DFT results

Calculations on Ti6RhNi [Pm-3] with PBEsol (remark: without LO-TO splitting) yield a highest zone-center phonon of 307 cm-1.

With SevenNet-0 (machine-learned potential), we obtain for Sc3WRu4 [P4/mmm] a formation energy of -0.5 eV/atom.